Simulation summary

| formula | space group | case | theory | remark | result |
|---|---|---|---|---|---|
| Sc<sub>8</sub>C<sub>3</sub>Se<sub>4</sub>O | R-3m | neutral point defect V<sub>Sc</sub> (next to 2 C and 1 O), relative to the pure elements, supercell of 32 atoms | PET-OMat-S (machine-learned potential) | - | defect formation enthalpy ΔH<sub>f</sub> 3.30 eV |
| dimagnesium silicide (Mg<sub>2</sub>Si) | P-62m | point defect As<sub>Si</sub> (site 2 of 2), substitution level 1/18 | HSE | doubtful | substitution energy -1.48 eV |